DFT results

Hf2PdSi2 (#71) was studied in DFT-r2SCAN, where its electrons per atom (filled shells, Hf 5d) equals 3.2, its band centre from the Fermi level (filled shells, Hf 5d) equals -2.29 eV, its electrons per atom (filled shells, Pd 4d) equals 9.2, its band centre from the Fermi level (filled shells, Pd 4d) equals -4.25 eV, its electrons per atom (filled shells, Si 3p) equals 2.9 and its band centre from the Fermi level (filled shells, Si 3p) equals -3.84 eV.
Within DFT-r2SCAN, YCu2Al (#194) is found to have a mean Bader basin volume (Y) of 15.4 Å³, a mean Bader basin volume (Cu) of 20.4 Å³ and a mean Bader basin volume (Al) of 12.9 Å³.
UPu2F8 (#12) was studied in r²SCAN+U, where its site moments (U) equals 2.47 μB and its site moments (Pu) equals 4.77 μB.
Within DFT-r2SCAN, Sc4AlGeN2 (#187) is found to have a calculated band gap of 0.0 eV.
Within DFT-r2SCAN, Sc2FeAgC (#123) is found to have a mean Bader basin volume (Sc) of 10.9 Å³, a mean Bader basin volume (Fe) of 15.7 Å³, a mean Bader basin volume (Ag) of 27.3 Å³ and a mean Bader basin volume (C) of 13.8 Å³.
Within DFT-r2SCAN, Rb3YbF6 (#14) is found to have an energy above hull of 0.0 meV/atom, a cohesive energy of 4.39 eV/atom, a density of 4.40 g/cm³ and a formation energy with spin-orbit coupling of -3.452 eV/atom.
Rh2PtBi4 (Fdd2) was studied in DFT-r2SCAN, where its electrons per atom (filled shells, Bi 6p) equals 3.1 and its band centre from the Fermi level (filled shells, Bi 6p) equals -3.31 eV.
Within r²SCAN+U, Bi2CuVO7 (#2) is found to have a calculated band gap of 0.1 eV.
LaS (P63/mmc) was studied in r²SCAN+rVV10, where its interband ε2 (0.5 eV) equals 4.8, its interband ε2 (0.75 eV) equals 50, its interband ε2 (1 eV) equals 19, its interband ε2 (1.25 eV) equals 14, its interband ε2 (1.5 eV) equals 13 and its interband ε2 (2 eV) equals 7.5.
ScPd12Bi3 (P4/mmm) was studied in DFT-r2SCAN, where its states at the Fermi level per eV per atom of its element (Sc 3d) equals 0.27, its states at the Fermi level per eV per atom of its element (Pd 4d) equals 0.38, its states at the Fermi level per eV per atom of its element (Bi 6s) equals 0.047 and its states at the Fermi level per eV per atom of its element (Bi 6p) equals 0.86.
Within DFT-r2SCAN, Ca2Zn7F18 (P-1) is found to have an energy above hull of 61 meV/atom, a cohesive energy of 4.02 eV/atom and a density of 4.52 g/cm³.
Sr2TeO5 (Cmcm) was studied in DFT-HSE06, where its calculated least direct gap equals 4.04 eV, its calculated band gap with spin-orbit coupling equals 3.96 eV and its calculated least direct gap with spin-orbit coupling equals 4.05 eV.
Within DFT-r2SCAN, ScHfTaO6 (#102) is found to have an energy above hull of 29 meV/atom, a cohesive energy of 7.49 eV/atom, a density of 7.64 g/cm³ and a formation energy with spin-orbit coupling of -3.556 eV/atom.
Within DFT-r2SCAN, Mg9Sn5 (#148) is found to have a mean Bader basin volume (Mg) of 8.2 Å³ and a mean Bader basin volume (Sn) of 52.5 Å³.
Within r²SCAN+rVV10, C6H18Cl4MnN2 (P21/c) is found to have an electrons per atom (filled shells, N 2p) of 3.9, a band centre from the valence band top (filled shells, N 2p) of -8.28 eV, an electrons per atom (filled shells, H 1s) of 0.6, a band centre from the valence band top (filled shells, H 1s) of -6.27 eV, an electrons per atom (filled shells, Mn 3d) of 5.2 and a band centre from the valence band top (filled shells, Mn 3d) of -1.94 eV.
Within DFT-HSE06, NH4Ge3O4(BO4) (#2) is found to have a calculated least direct gap of 5.33 eV and a calculated band gap with spin-orbit coupling of 5.30 eV.